First-principles data

[DFT-HSE06] InTi4N2S [#187], thallium substituting for indium, substitution level 1/4: substitution energy = 0.5 eV
[r²SCAN+rVV10] ζ-Sn3Cu10 [#176], nickel substituting for copper (site 2 of 4), substitution level 1/20 (remark: doubtful): substitution energy = -0.1 eV
[DFT-PBEsol] Bi2SnY4 [#122], lead substituting for tin, substitution level 1/4: substitution energy = 0.5 eV
[DFT-PBEsol] LiSb3O8 [#14], zinc substituting for lithium, substitution level 1/4: substitution energy = 1.4 eV
[DFT-HSE06] CuSbTe [P213], Br substituting for Te, 1 in 8: substitution energy = 0.1 eV
[DFT-HSE06] Pb2AlZr5 [#15], tin substituting for aluminum, substitution level 1/4: substitution energy = -0.4 eV
[DFT-r2SCAN] Y2SrS3 [#164], selenium substituting for sulfur (next to 6 Y), substitution level 1/12: substitution energy = 0.6 eV
[vdW-DF2] GeSi11 [#146], tin substituting for germanium, substitution level 1/4: substitution energy = 0.6 eV
[DFT-r2SCAN] PdGeS2Se [#12], oxygen substituting for sulfur (2-fold site), substitution level 1/12 (remark: doubtful: it includes the strain energy of another functional's geometry): substitution energy = -1.4 eV
[DFT-HSE06] IrO2 [Pa-3], Ti substituting for Ir, 1 in 16 (remark: doubtful: it includes the strain energy of another functional's geometry): substitution energy = -7.0 eV
[r²SCAN-L] AlZrHf2 [#123], lead substituting for aluminum, substitution level 1/8 (remark: doubtful: it includes the strain energy of another functional's geometry): substitution energy = 0.9 eV
[DFT-HSE06] HfW2 [P63/mmc], Mn substituting for W (6-fold site), 1 in 24 (remark: doubtful: a missing or small moment may come from starting with too little spin, or none): substitution energy = 1.9 eV
[DFT-r2SCAN] Y6BiP2Te3 [P-1], Gd substituting for Y (next to 1 Bi, 2 P and 3 Te), 1 in 18: substitution energy = 0.1 eV
[PET-MAD-S 1.6 (machine-learned potential)] Sc3Zn2Ga [P-3m1], Zr substituting for Sc (8-fold site), 1 in 18: substitution energy = 0.4 eV
[DFT-r2SCAN] Pd2AsTe [#14], germanium substituting for arsenic, substitution level 1/8: substitution energy = -0.2 eV
[r²SCAN+SOC] Zn5Hg2Se2Te5 [#1], gallium substituting for mercury (next to 4 Te), substitution level 1/4 (remark: doubtful: it includes the strain energy of another functional's geometry): substitution energy = 0.5 eV